With rev-vdW-DF2, we obtain for the reaction Mo(PhEt)2* → Mo(PhEt)* + PhEt* on Mo(110) precovered with 4.6 NH per nm² (1.75 nm² cell, PhEt: ethylbenzene) (remark: this method missed its lab check on clean surfaces' barriers; the path may rise further; any barrier to entering the layer is left out; only an estimate, as no saddle converged) an energy of the transition state relative to the gas-phase reactant of -0.21 eV.

Calculations on the reaction HI* → H* + I* on Ru(0001) precovered with 1.9 (Cp) per nm² (surface cell area 1.59 nm²) with r2SCAN+rVV10//rev-vdW-DF2 (remark: the same calculation in rev-vdW-DF2 missed its lab check on clean surfaces' barriers; any barrier to entering the layer is left out) yield an energy of the transition state relative to the gas-phase reactant of -0.60 eV.

With RPBE//rev-vdW-DF2, we obtain for the surface reaction Rh(CH2CHCH2)(CO)2(ads) → Rh(CO)2(ads) + CH2CHCH2(ads) on NH-covered Rh(111) (6.0 NH per nm²) (surface cell area 1.01 nm²) (remark: the barrier may be too high, as the path starts above the reactants' lowest state; the layer rearranges into a higher form than its reference, and a lower one may exist; DFT didn't follow the whole path) an energy of the transition state relative to the gas-phase reactant of 1.28 eV and an energy of the transition state less that on the clean surface, both relative to the gas of 1.98 eV.

Calculations on the reaction Ir(C2H4)2(Cp)* → Ir(C2H4)2* + (Cp)* on Ir(111) precovered with 1.2 (Cp) per nm² (1.61 nm² cell) with r2SCAN+rVV10//rev-vdW-DF2 (remark: the same calculation in rev-vdW-DF2 missed its lab check on clean surfaces' barriers; any barrier to entering the layer is left out; DFT didn't follow the whole path) yield an energy of the transition state relative to the gas-phase reactant of -0.19 eV.